Calculated properties

crystal, symmetry, system, theory, remark, result, expt.
Pt2GePb, Pmn21, -, r2SCAN+rVV10, -, density of states within about 0.2 eV of the Fermi energy 0.352 states/eV per atom, -
hcp Ir, P63/mmc, at 15 GPa, GGA-PBEsol, -, density of states within about 0.2 eV of the Fermi energy 1.073 states/eV per atom, -
In3AsSb2, P3m1, -, DFT-LDA, doubtful, density of states within about 0.2 eV of the Fermi energy 0.046 states/eV per atom, -
1T-platinum diselenide, -, uniaxial [1-100] strain of -2%, PBE+D3(BJ), -, density of states within about 0.2 eV of the Fermi energy 0.240 states/eV per atom; E(ε) − E(0) 3.348 meV/atom; applied uniaxial stress (σ > 0 for tension) -2.653 GPa, -
B32 LiIn, -, -, GGA-PBE, -, density of states within about 0.2 eV of the Fermi energy 0.217 states/eV per atom; average v_F 6.308 10⁵ m/s, -
InGa2SbBi2, P3m1, "+1.5% biaxial strain in (0001), no Poisson relaxation", r2SCAN meta-GGA, -, density of states within about 0.2 eV of the Fermi energy 0.057 states/eV per atom; E(ε) − E(0) 4.450 meV/atom; ⟨σ_∥⟩ (tension positive) 1.458 GPa, -
Zr3Ag3Hg2, Pmm2, at 4 GPa, GGA-PBEsol, -, density of states within about 0.2 eV of the Fermi energy 0.611 states/eV per atom, -
Ru2CTe, Pmn21, (001) plane strained biaxially by +1.6%, GGA-PBE, -, density of states within about 0.2 eV of the Fermi energy 0.616 states/eV per atom; E(ε) − E(0) 4.997 meV/atom; ⟨σ_∥⟩ (tension positive) 2.939 GPa, -
Ta2VCN2, Pm, -, r2SCAN meta-GGA, -, density of states within about 0.2 eV of the Fermi energy 0.265 states/eV per atom, -
Mg2Al5, C2/m, -, DFT-LDA, -, density of states within about 0.2 eV of the Fermi energy 0.424 states/eV per atom, -
K2OsBr6, Fm-3m, -, GGA-PBEsol, -, density of states within about 0.2 eV of the Fermi energy 0.520 states/eV per atom; spin polarization P close to the Fermi level -95.80 %; maximum site-projected spin moment 1.154 μB, -
WTaSSe3, P3m1, -, r2SCAN meta-GGA, -, density of states within about 0.2 eV of the Fermi energy 0.443 states/eV per atom, -
Cu3Au-type MnPt3, -, -, GGA-PBE, -, density of states within about 0.2 eV of the Fermi energy 0.825 states/eV per atom; average v_F 4.021 10⁵ m/s; spin polarization P close to the Fermi level 28.82 %; maximum site-projected spin moment 3.619 μB, "ordered moment 3.64 μB (Cu3Au type, for Mn)"
PtPdSi2, Pmc21, -, rev-vdW-DF2, -, density of states within about 0.2 eV of the Fermi energy 0.245 states/eV per atom, -
TiNbGe2, Cmmm, strained +2.4% in shear between [010] and [001], GGA-PBE, -, density of states within about 0.2 eV of the Fermi energy 0.526 states/eV per atom; E(ε) − E(0) 1.072 meV/atom; stress in shear 0.845 GPa, -
C54 titanium disilicide, Fddd, under an applied pressure of 8 GPa, GGA-PBE, -, density of states within about 0.2 eV of the Fermi energy 0.351 states/eV per atom, -
LiPt4Au2Cd, Pmmm, "+2.4% biaxial strain in (001), no Poisson relaxation", DFT-LDA, -, density of states within about 0.2 eV of the Fermi energy 0.529 states/eV per atom; E(ε) − E(0) 21.77 meV/atom; ⟨σ_∥⟩ (tension positive) 9.038 GPa, -
indium oxide, P-3m1, same cell size and shape as Y2O3, GGA-PBEsol, -, density of states within about 0.2 eV of the Fermi energy 0.022 states/eV per atom, -
Fe2CoNi, Pmm2, same cell size and shape as Fe2PdNi, DFT-LDA, -, density of states within about 0.2 eV of the Fermi energy 1.085 states/eV per atom; average v_F 2.345 10⁵ m/s; spin polarization P close to the Fermi level -65.15 %; maximum site-projected spin moment 2.610 μB, -
TiWCN, R3m, at 12 GPa, GGA-PBE, -, density of states within about 0.2 eV of the Fermi energy 0.328 states/eV per atom; average v_F 6.365 10⁵ m/s, -
NbRu, P4/mmm, -0.5% uniaxial strain along [110], WC, -, density of states within about 0.2 eV of the Fermi energy 1.154 states/eV per atom; average v_F 4.692 10⁵ m/s, -
CaAg, Cmcm, (001) plane strained biaxially by -0.5%, PBE+D3, -, density of states within about 0.2 eV of the Fermi energy 0.585 states/eV per atom; average v_F 5.607 10⁵ m/s, -
V2O5, I4/mmm, -, revPBE, -, density of states within about 0.2 eV of the Fermi energy 0.322 states/eV per atom, -
NbAl, P4/mmm, -, GGA-PBE, -, density of states within about 0.2 eV of the Fermi energy 0.533 states/eV per atom; average v_F 5.503 10⁵ m/s; elastic stiffness c11 298.9 GPa; elastic stiffness c12 40.43 GPa; elastic stiffness c13 106.4 GPa; elastic stiffness c33 207.7 GPa, -